Computed values

Crystal, Space group, Case, Method, Result
IrPS, "P2₁3, No. 198", for T = 300 K, r2SCAN, phonon thermal conductivity 52 W/(m K); lattice contribution to thermal conductivity in the isotopically pure limit 53 W/(m K); phonon thermal conductivity for a grain size of 100 nm 17 W/(m K); lattice thermal diffusivity (D_lat) 23 mm²/s; constant-volume heat capacity 2.25 MJ/(m³ K); anharmonic phonon line width in % of frequency (heat-capacity-weighted average) 0.18
zinc-blende CoO, F-43m, -, r2SCAN+U, mean phonon frequency ⟨ω⟩ for Co atoms 200 1/cm; mean phonon frequency ⟨ω⟩ for O atoms 448 1/cm